[r²SCAN] B on Si's site with added H near the interface of pseudomorphic Si0.75Ge0.25 on Si(001), at a depth of 7.6 Å in the Si₀.₇₅Ge₀.₂₅ from interface 1 (remark: one site in one model; shallow levels aren't counted): stable charge state q for E_F anywhere in the Si₀.₇₅Ge₀.₂₅ band gap = 0.00 e
[HISS] near-interface oxygen interstitial in HfO₂/SiO₂/strained Si₀.₇₅Ge₀.₂₅(001) (lattice-matched in plane to Si), 0.9 Å into amorphous SiO₂ from interface 1, the upper Si₀.₇₅Ge₀.₂₅(001) face against SiO₂, bonded to 2 Si at charge 0 and to 2 Si at charge -2 (remark: one site in one model; shallow levels aren't counted; the defect moves or rebonds away from this site; its depth differs with its charge): stable charge state q for E_F anywhere in the Si₀.₇₅Ge₀.₂₅ band gap = -2 e
[HISS] O dangling bond (backed by one Si) with added CH3 near the interface of SiO2 on Si0.75Ge0.25(001) strained to Si, 5.4 Å into the a-SiO₂ from interface 1 (remark: one site in one model; shallow levels aren't counted; a lower structure may be missing): stable charge state q for E_F anywhere in the Si₀.₇₅Ge₀.₂₅ band gap = 0.00 e